First-principles data

Compound; Symmetry; Theory; Remark; Result
nickel phosphorus trisulfide (NiPS3); No. 12; r²SCAN0; in its own antiferromagnetic order; magnetization M 0.0 μB per atom
hydroxyl topaz (Al2SiO4(OH)2); No. 62; PBEsol, at 300 K with vibrations, on the crystal relaxed again in that; -; mean atomic volume 8 Å³ per atom